Calculated properties

Calculations on Sr₂GeO₄ (I4/mmm) ((001) plane strained biaxially by +2%) with GGA-PBEsol yield a strain-induced change in total energy of 6.541 meV per atom and an average in-plane stress (σxx + σyy)/2 (tensile > 0) of 4.119 GPa.

With GGA-PBEsol, we obtain for chalcopyrite ZnSnP2 (I-42d) (+2% biaxial strain in the (001) plane, other dimensions held) a strain-induced change in total energy of 8.366 meV per atom and an average in-plane stress (σxx + σyy)/2 (tensile > 0) of 2.977 GPa.

With r²SCAN+D3(BJ), we obtain for W3MoS4O4 (Pm) (-1% uniaxial strain along [100]) a strain-induced change in total energy of 1.542 meV per atom and a uniaxial stress (+ tensile, − compressive) of -3.374 GPa.

With MACE-MPA-0 (machine-learned potential), we obtain for BaCo2F6 (P-31m) (+2.4% uniaxial strain along [11-20], other dimensions held) a strain-induced change in total energy of 2.384 meV per atom and a uniaxial stress (+ tensile, − compressive) of 1.896 GPa.

Calculations on Ga₅Al₂SbAs₆ (R3m) (ε_[11-20] = +3%, uniaxial) with r²SCAN yield a strain-induced change in total energy of 7.126 meV per atom and a uniaxial stress (+ tensile, − compressive) of 3.143 GPa.

With GGA-PBEsol, we obtain for AlGaNP (P1) (uniaxially strained by +2.25% along [100], zero transverse strain) a strain-induced change in total energy of 3.976 meV per atom and a uniaxial stress (+ tensile, − compressive) of 3.801 GPa.

Calculations on ZnO (P4₂/mnm) (ε_[001] = +1.6%, uniaxial) with PET-OMAD-S (machine-learned potential) yield a strain-induced change in total energy of 1.175 meV per atom and a uniaxial stress (+ tensile, − compressive) of 1.941 GPa.

Calculations on CdO (I4/m) (ε_[100] = +2.4%, uniaxial) with PET-OMAD-S (machine-learned potential) yield a strain-induced change in total energy of 1.373 meV per atom and a uniaxial stress (+ tensile, − compressive) of 1.058 GPa.

With GGA-PBEsol, we obtain for SrCaZrPbO6 (R3) (+1.6% uniaxial strain along [1-100], other dimensions held) a strain-induced change in total energy of 2.628 meV per atom and a uniaxial stress (+ tensile, − compressive) of 3.730 GPa.

Calculations on HfZrSnSe6 (P312) (-1.5% biaxial strain in the (0001) plane, other dimensions held) with rVV10 yield a strain-induced change in total energy of 4.648 meV per atom and an average in-plane stress (σxx + σyy)/2 (tensile > 0) of -1.934 GPa.

With HSE, we obtain for In₅Ga₂Sb₃As₄ (R3m) (ε_[0001] = -3.6%, uniaxial) a strain-induced change in total energy of 10.99 meV per atom and a uniaxial stress (+ tensile, − compressive) of -3.340 GPa.

With mBEEF, we obtain for Sr₂AsBr (R-3m) ((0001) plane strained biaxially by +3.6%) a strain-induced change in total energy of 16.66 meV per atom and an average in-plane stress (σxx + σyy)/2 (tensile > 0) of 2.217 GPa.

With BLYP, we obtain for SrZnC₂O₆ (R-3) ((10-10) plane strained biaxially by +0.75%) a strain-induced change in total energy of 0.398 meV per atom and an average in-plane stress (σxx + σyy)/2 (tensile > 0) of 0.741 GPa.

Calculations on CsRbSn₂O₃ (R-3m) ((10-10) in-plane biaxial strain of -2.4%, no out-of-plane cell relaxation) with DFT-LDA yield a strain-induced change in total energy of 6.472 meV per atom and an average in-plane stress (σxx + σyy)/2 (tensile > 0) of -1.962 GPa.

Calculations on Co₃CuAl₂ (P4mm) ((001) plane strained biaxially by -1.5%) with MACE-MPA-0 (machine-learned potential) yield a strain-induced change in total energy of 1.583 meV per atom and an average in-plane stress (σxx + σyy)/2 (tensile > 0) of -1.328 GPa.

With GGA-PBEsol, we obtain for ordered CdSe₀.₅Te₀.₅ (P-4m2) (ε_[001] = -1.5%, uniaxial) a strain-induced change in total energy of 0.527 meV per atom and a uniaxial stress (+ tensile, − compressive) of -0.348 GPa.